Calculated properties

1. LaCu2O4 (space group I41/a): r²SCAN unit cell dimension a 5.875 angstrom, lattice constant c 9.753 angstrom, ρ 6.512 g/cm³, mean distance to the closest neighbouring atom 1.978 angstrom, mean bond length at the La site for 8-fold coordination 2.515 angstrom
2. Ga$_5$P$_2$As$_2$Sb (space group No. 5), In at the Ga position ($\mathrm{In_{Ga}}$) (next to 2 As and 2 P), 1 in 15: PBEsol energy of substitution 0.34 eV
3. InB$_4$N$_4$P (space group No. 160), neutral B vacancy ($\mathrm{V_{B}}$) (site 1 of 4), 40-atom cell: WC DOS near E$_F$ (about ±0.4 eV) 0.148 states/eV per atom
4. (100) HfMoO$_4$ surface (space group No. 65), 6.7 Å film: HSE06 (remark: doubtful) calculated bandgap 1.05 eV
5. Ga2AsSb (space group P21): r²SCAN unit cell dimension a 4.045 angstrom, b-axis length 7.494 angstrom, lattice constant c 5.843 angstrom, ρ 6.636 g/cm³, mean distance to the closest neighbouring atom 2.658 angstrom, β (conventional cell) 108.3 deg
6. NpOSe (space group No. 129), P at the Se position ($\mathrm{P_{Se}}$), 1 in 8: HSE06 net spin magnetization integrated over the cell 23.15 μB, highest spin magnetic moment among all atomic sites 2.823 μB
7. HgZnCdSSe$_2$ (space group No. 1): LDA volume 24.5 Å³ per atom
8. (10$\bar{1}$0) Zr$_6$PdSe$_2$ surface (space group No. 189), 19.3 Å film: HISS work function 3.76 eV
9. PdAu$_5$In$_2$ (space group No. 55), Zn at the In position ($\mathrm{Zn_{In}}$), 6.25% Zn: HSEsol DOS near E$_F$ (about ±0.4 eV) 0.264 states/eV per atom
10. Pd$_5$Se$_2$ (space group No. 2), S at the Se position ($\mathrm{S_{Se}}$), 1 in 8: r²SCAN unit cell dimension a 5.524 angstrom, b-axis length 6.056 angstrom, lattice constant c 7.475 angstrom, average distance from the impurity site to the 7 nearest atoms 2.459 angstrom, relative change in volume per atom -0.855 %
11. (11$\bar{2}$0) HfV$_3$C$_4$ surface (space group No. 166), 4.5 Å film: BLYP DOS near E$_F$ (about ±0.2 eV) 0.611 states/eV per atom
12. Sc$_6$AlN$_7$ (space group No. 12), neutral N vacancy ($\mathrm{V_{N}}$) (site 4 of 4), 42-atom cell, from the pure elements: r²SCAN E$_{form}$ 3.34 eV
13. Ba$_2$AgZn$_3$Sb$_4$ (space group No. 115): r²SCAN (remark: doubtful) DOS near E$_F$ (about ±0.4 eV) 0.258 states/eV per atom
14. YRhGe (space group Pnma), (110) surface, 9.1 Å film: PBEsol (remark: doubtful: the cells may differ in a second way, such as a distortion that only some of them made, so their differences needn't come from the stated change) surface energy σ 1.89 J m⁻²
15. Hf$_4$ZnGaN$_2$ (space group No. 187), neutral Ga vacancy ($\mathrm{V_{Ga}}$), 32-atom cell: PBEsol DOS near E$_F$ (about ±0.4 eV) 0.425 states/eV per atom
16. Nb$_5$W$_4$ (space group No. 139): r²SCAN DOS near E$_F$ (about ±0.2 eV) 0.767 states/eV per atom